DFT results

tetragonal TiVO4 (space group I-4m2), relaxed from the Pmn2_1 phase / DFT-r2SCAN / average DOS within approximately ±0.4 eV of the Fermi level 0.409 states/eV per atom / spin polarization around the Fermi energy 97.92 % / largest on-site spin moment 1.019 μ_B
Nb2WVO8 (space group C2/m), +0.8% biaxial strain in the (100) plane / revPBE (remark: not the ground state) / average DOS within approximately ±0.4 eV of the Fermi level 0.548 states/eV per atom / spin polarization around the Fermi energy 11.89 % / largest on-site spin moment 1.911 μ_B
trigonal Sr3Hf2NbO9 (space group P-3m1) / revPBE / average DOS within approximately ±0.4 eV of the Fermi level 0.216 states/eV per atom
trigonal Ta2NbMoCo8 (space group P3m1) / PW91 / average DOS within approximately ±0.4 eV of the Fermi level 1.500 states/eV per atom / spin polarization around the Fermi energy -9.27 % / largest on-site spin moment 0.937 μ_B